According to DFT-r2SCAN, 3R-AgInO2 has an averaged LO-phonon energy E_LO of 64 meV.
At the DFT-r2SCAN level, LaNiBi (space group #216) shows an averaged LO-phonon energy E_LO of 16 meV.
At the DFT-r2SCAN level, AgGa5Se4S4 (space group #111) shows an averaged LO-phonon energy E_LO of 31 meV.
According to DFT-r2SCAN, LiAg3O2 (space group #72) has an averaged LO-phonon energy E_LO of 50 meV.
According to DFT-r2SCAN, MgCN2 (space group P63/mmc) has an averaged LO-phonon energy E_LO of 72 meV.
At the DFT-r2SCAN level, Ca2CrN3 (space group #2) shows an averaged LO-phonon energy E_LO of 54 meV.
At the DFT-r2SCAN level, CaGa2S4 (space group Fddd) shows an averaged LO-phonon energy E_LO of 36 meV.
At the r2SCAN+rVV10 and r2SCAN level, Ta3SBr7 (space group #8) shows an averaged LO-phonon energy E_LO of 20 meV.